DFT results

formula & space group & case & method & result \\
\hline
Si3Ge3N8 & Pm, #6 & -0.75% isotropic strain within the (001) plane & MACE-MPA-0 (machine-learned potential) & average volume per atom 11.5 Å³/atom \\
GaIn2P3 & Imm2, #44 & sheared by +4.5% between the [010] and [001] axes & DFT-PBEsol & strain energy E_s 7.346 meV/atom; shear component of the stress tensor 2.224 GPa \\
ZnMgO2 & R-3m, #166 & +2.4% [0001] uniaxial strain & DFT (LDA) & CBM effective mass 0.25 m_0 \\
Al4P3N & P-43m, #215 & - & DFT-PBE & reciprocal of the direction-averaged inverse hole effective mass 0.417 m_0; Hill shear modulus 56.42 GPa; VRH-averaged elastic modulus E 142.2 GPa; elastic stiffness c11 151.2 GPa; elastic stiffness c12 72.90 GPa \\